Task: estimate the DFT (r2SCAN) result for trigonal sodium uranyl tricarbonate.
Answer: first-neighbor distance r(C–O) 1.25 Å, first-neighbor distance r(U–O) 1.83 Å and first-neighbor distance r(Na–O) 2.30 Å

Task: estimate the DFT (r2SCAN) result for Al<sub>8</sub>Rh<sub>2</sub>Si (C2/m).
Answer: nearest-neighbour Al–Al distance 2.43 Å, first-neighbor distance r(Rh–Al) 2.51 Å and first-neighbor distance r(Al–Si) 2.54 Å

Task: estimate the r2SCAN+U result for MgO<sub>10</sub>V<sub>4</sub> (Pmm2).
Answer: first-neighbor distance r(V–O) 1.58 Å and first-neighbor distance r(Mg–O) 2.09 Å

Task: estimate the r2SCAN+rVV10 result for C6H15ClN2S (P-1).
Answer: first-neighbor distance r(H–N) 1.03 Å, first-neighbor distance r(C–H) 1.09 Å, first-neighbor distance r(C–N) 1.33 Å, first-neighbor distance r(C–S) 1.68 Å and first-neighbor distance r(H–Cl) 1.99 Å

Task: estimate the DFT (r2SCAN) result for NiVSe2 (P21/m).
Answer: first-neighbor distance r(Ni–Se) 2.35 Å and first-neighbor distance r(V–Se) 2.50 Å

Task: estimate the r2SCAN+rVV10 result for BrPSrZn (R-3m).
Answer: first-neighbor distance r(Zn–P) 2.48 Å and first-neighbor distance r(Sr–Br) 2.98 Å

Task: estimate the DFT (r2SCAN) result for Ba<sub>3</sub>Bi<sub>2</sub>CaO<sub>9</sub> (Immm).
Answer: first-neighbor distance r(Bi–O) 2.03 Å, first-neighbor distance r(Ca–O) 2.25 Å and first-neighbor distance r(Ba–O) 2.91 Å

Task: estimate the r2SCAN+rVV10 result for AgBaNdSeTe<sub>2</sub> (Cmcm).
Answer: first-neighbor distance r(Ag–Se) 2.71 Å, first-neighbor distance r(Ag–Te) 2.79 Å, first-neighbor distance r(Nd–Se) 2.99 Å and first-neighbor distance r(Ba–Se) 3.29 Å

Task: estimate the DFT (r2SCAN) result for Mn2Pd7Au2 (Imm2).
Answer: first-neighbor distance r(Mn–Pd) 2.60 Å, first-neighbor distance r(Pd–Au) 2.71 Å and nearest-neighbour Pd–Pd distance 2.73 Å

Q: What does DFT (r2SCAN) give for F<sub>5</sub>InLiRb (C2/c)?
A: The first-neighbor distance r(Li–F) is 1.91 Å, the first-neighbor distance r(In–F) is 2.08 Å and the first-neighbor distance r(Rb–F) is 2.71 Å.

Q: What does DFT (r2SCAN) give for Co<sub>3</sub>NTa<sub>3</sub> (Fd-3m)?
A: The first-neighbor distance r(Ta–N) is 2.14 Å and the nearest-neighbour Co–Co distance is 2.41 Å.

Task: estimate the DFT (r2SCAN) result for CrPd3H (Pm-3m).
Answer: first-neighbor distance r(Pd–H) 1.98 Å and first-neighbor distance r(Cr–Pd) 2.80 Å

Task: estimate the DFT (r2SCAN) result for GaMnTa (Imma).
Answer: nearest-neighbour Mn–Mn distance 2.46 Å, first-neighbor distance r(Mn–Ga) 2.51 Å and first-neighbor distance r(Ta–Ga) 2.92 Å

Q: What does r2SCAN+rVV10 give for Cl<sub>4</sub>H<sub>2</sub>LaPr (P-6m2)?
A: The first-neighbor distance r(La–H) is 2.31 Å, the first-neighbor distance r(Pr–H) is 2.31 Å, the first-neighbor distance r(Pr–Cl) is 2.91 Å and the first-neighbor distance r(La–Cl) is 2.92 Å.

Q: What does DFT (r2SCAN) give for Fe<sub>4</sub>Pd<sub>3</sub>Pt (Pmma)?
A: The first-neighbor distance r(Fe–Pd) is 2.63 Å and the first-neighbor distance r(Fe–Pt) is 2.66 Å.

Task: estimate the DFT (r2SCAN) result for Cu<sub>5</sub>GePt<sub>4</sub> (P-1).
Answer: first-neighbor distance r(Pt–Ge) 2.50 Å and nearest-neighbour Cu–Cu distance 2.57 Å

Task: estimate the r2SCAN+rVV10 result for Sr4YSe5 (I4/m).
Answer: first-neighbor distance r(Y–Se) 2.92 Å and first-neighbor distance r(Sr–Se) 3.05 Å

Q: What does DFT (r2SCAN) give for Fe<sub>2</sub>Pd<sub>2</sub>Pt (Immm)?
A: The first-neighbor distance r(Fe–Pd) is 2.63 Å and the first-neighbor distance r(Fe–Pt) is 2.70 Å.

Task: estimate the DFT (r2SCAN) result for Zr4MnIr3 (I4/mmm).
Answer: first-neighbor distance r(Zr–Ir) 2.74 Å and first-neighbor distance r(Zr–Mn) 2.87 Å

Q: What does DFT (r2SCAN) give for MgO<sub>6</sub>Pb<sub>2</sub>Re (Fm-3m)?
A: The first-neighbor distance r(Re–O) is 1.91 Å, the first-neighbor distance r(Mg–O) is 2.06 Å and the first-neighbor distance r(Pb–O) is 2.81 Å.

Task: estimate the DFT (r2SCAN) result for B<sub>4</sub>LaNi (I4/mmm).
Answer: nearest-neighbour B–B distance 1.76 Å, first-neighbor distance r(Ni–B) 2.13 Å and first-neighbor distance r(La–B) 2.87 Å

Q: What does r2SCAN+rVV10 give for K<sub>2</sub>Mn<sub>3</sub>Te<sub>4</sub> (Ibam)?
A: The first-neighbor distance r(Mn–Te) is 2.71 Å and the first-neighbor distance r(K–Te) is 3.67 Å.

Task: estimate the DFT (r2SCAN) result for LaMgSn (Pnma).
Answer: first-neighbor distance r(Mg–Sn) 2.92 Å and first-neighbor distance r(La–Sn) 3.37 Å

Q: What does r2SCAN+U give for F<sub>6</sub>Fr<sub>2</sub>KV (R-3m)?
A: The first-neighbor distance r(V–F) is 1.96 Å, the first-neighbor distance r(K–F) is 2.62 Å and the first-neighbor distance r(Fr–F) is 3.24 Å.

Task: estimate the r2SCAN+rVV10 result for Ac<sub>3</sub>Cs<sub>3</sub>Se<sub>8</sub>U (R-3m).
Answer: first-neighbor distance r(U–Se) 2.88 Å, first-neighbor distance r(Ac–Se) 3.10 Å and first-neighbor distance r(Cs–Se) 3.63 Å

Q: What does DFT (r2SCAN) give for FePd<sub>14</sub>W (P4/mmm)?
A: The first-neighbor distance r(W–Pd) is 2.69 Å, the first-neighbor distance r(Fe–Pd) is 2.70 Å and the nearest-neighbour Pd–Pd distance is 2.70 Å.

Q: What does DFT (r2SCAN) give for Y3CSe (C2/c)?
A: The first-neighbor distance r(Y–C) is 2.40 Å and the first-neighbor distance r(Y–Se) is 2.83 Å.

Task: estimate the r2SCAN+rVV10 result for Bi(SH)S (Pnma).
Answer: first-neighbor distance r(H–S) 1.35 Å and first-neighbor distance r(Bi–S) 2.62 Å

Q: What does r2SCAN+rVV10 give for C<sub>8</sub>H<sub>16</sub>CuF<sub>6</sub>N<sub>4</sub>O<sub>4</sub>V (P2/c)?
A: The first-neighbor distance r(H–O) is 0.97 Å, the first-neighbor distance r(H–C) is 1.08 Å, the first-neighbor distance r(N–C) is 1.34 Å, the first-neighbor distance r(H–F) is 1.71 Å, the first-neighbor distance r(V–F) is 1.83 Å and the first-neighbor distance r(N–Cu) is 2.03 Å.

Task: estimate the DFT (r2SCAN) result for CdNa<sub>2</sub>OTe (P4/mmm).
Answer: first-neighbor distance r(Cd–O) 2.23 Å, first-neighbor distance r(Na–O) 2.33 Å and first-neighbor distance r(Na–Te) 3.22 Å

Task: estimate the r2SCAN+U result for CoCuO<sub>3</sub> (R-3).
Answer: first-neighbor distance r(Co–O) 1.89 Å and first-neighbor distance r(Cu–O) 1.94 Å

Q: What does r2SCAN+rVV10 give for C<sub>5</sub>H<sub>10</sub>N<sub>2</sub>S<sub>5</sub> (P-1)?
A: The first-neighbor distance r(H–N) is 1.02 Å, the first-neighbor distance r(C–H) is 1.09 Å, the first-neighbor distance r(C–N) is 1.31 Å and the first-neighbor distance r(C–S) is 1.66 Å.